Calculated properties

* hydroxylated α-cristobalite SiO$_2$(101) (single silanols, 4.9 OH/nm²), band of the O-H stretch of OH bonded to Si (one mode per cell) at the reacting site after the step O-H* + MoCl5 → O-MoCl4* + HCl, 1.6 nm² cell: DFT-PBEsol (remark: the product may have lower forms) average interatomic distance in the bonds that stretch 0.972 Å
* otherwise H-covered Si(001)-2×1, band of the antisymmetric Ge-H stretch of GeH3 bonded to Si (mixed with the antisymmetric Ge-H stretch of GeH3 bonded to Ge; 2 modes per cell) at the reacting site after the step Ge2H6(g) → GeH3* + GeH3* (at the two atoms of one dimer (bare Si and bare Ge)), 2.4 nm² cell: rev-vdW-DF2 (remark: the product may have lower forms) average interatomic distance in the bonds that stretch 1.542 Å